{"compound": "Ag self-diffusion in bulk fcc Ag", "method": "r2SCAN", "remark": "this method missed its lab check", "migration barrier of the Ag vacancy [eV]": 0.61, "migration barrier of the Ag self-interstitial [eV]": 0.07}